First-principles data

## Ba3HgN2O (P4/mmm)
OFR2 results
remark: doubtful: the gap is so narrow that the bands may be inverted
average electron effective mass: 0.39 mₑ

## BrC3N (P2_1/m)
PBEsol+D3 results
average electron effective mass: 0.78 mₑ

## gold gallium sulfide (AuGaS2) (R-3m)
SG4 results
average electron effective mass: 0.24 mₑ

## potassium indium thallium iodide (K2InTlI6) (R3)
PBEsol results
average electron effective mass: 0.49 mₑ